DFT results

compound  space group  system  functional  remark  result
pyrite-type PtSb2  Pa-3, No. 205  -  PW91  -  mean density of states in a window of roughly ±0.4 eV centred on EF 0.209 states/eV per atom
tetragonal Ba3Ru2O7  I4/mmm, No. 139  under uniaxial strain of -2% in the [001] direction  PBEsol  doubtful  mean density of states in a window of roughly ±0.4 eV centred on EF 0.502 states/eV per atom; maximum site-projected spin moment 1.134 μ_B